Compound, System, Method, Remark, Result
gaseous Mo(CO)(PH3), name: carbonyl(phosphine)molybdenum, G0W0@ωB97X-D3(BJ)//ωB97X-D3(BJ), not checked against measurements; a ground state's spin is unsure, "binding energy of the occupied level numbered 13 from the HOMO, degenerate sets counted once 14.3 eV; binding energy of the occupied level numbered 14 from the HOMO, degenerate sets counted once 16.6 eV; binding energy of the occupied level numbered 15 from the HOMO, degenerate sets counted once 21.1 eV; binding energy of the occupied level numbered 16 from the HOMO, degenerate sets counted once 31.7 eV"
gaseous c-C4H2F4, "name: 3,3,4,4-tetrafluorocyclobutene", G0W0@ωB97X-D3(BJ)//ωB97X-D3(BJ), not checked against measurements, "binding energy of the occupied level numbered 13 from the HOMO, degenerate sets counted once 20.3 eV; binding energy of the occupied level numbered 14 from the HOMO, degenerate sets counted once 23.0 eV; binding energy of the occupied level numbered 15 from the HOMO, degenerate sets counted once 28.6 eV; binding energy of the occupied level numbered 16 from the HOMO, degenerate sets counted once 37.8 eV; binding energy of the occupied level numbered 17 from the HOMO, degenerate sets counted once 39.6 eV"